At the r2SCAN+rVV10 level, InBiSe (Pnma, No. 62) (temperature: 300) shows a lattice thermal conductivity along the c axis at 300 K (BTE, r2SCAN) of 1.56 W m⁻¹ K⁻¹.

At the r2SCAN+D4 level, GeSiTe (Cmcm) shows a G of 21 GPa and a modulus of elasticity in tension of 53 GPa.

At the r²SCAN level, Ti5Sb3 (10-12) (P6_3/mcm, No. 193) shows a work function φ of 4.08 eV.

At the phonons alone in r2SCAN, at 300 K level, RuFeTi2 (Fm-3m, No. 225) (spin-orbit: if heavy) shows an intrinsic (phonon-limited) resistivity ρ_e-ph at T = 300 K (r²SCAN plus SOC correction, if any) of 6.42 μΩ-cm and an electronic mean free path ℓ at T = 300 K from r²SCAN, with any spin–orbit coupling correction included of 34.4 nm.